DFT results

Fe₃Si [Pm-3m, #221]
functional: DFT-PBE
energy of formation: -0.26 eV/atom
observed: Fe3Si (Fm-3m): formation enthalpy = -94.13 kJ/mol

VW [Cmmm], -1% biaxial strain in the (001) plane
functional: DFT-PBE
density of states at the Fermi level: 0.878 states/eV per atom
mean Fermi velocity: 5.109 10⁵ m/s
mean in-plane stress, positive in tension: -3.663 GPa

InAs [Cmcm, #63]
functional: MACE-MPA-0 (machine-learned potential)
remark: doubtful
energy relative to the P4/mmm structure: -215.6 meV/atom

ordered NiGa₀.₅Al₀.₅ [Fm-3m, #225]
functional: MS2
remark: doubtful: it includes the strain energy of another functional's geometry
energy of formation: -0.50 eV/atom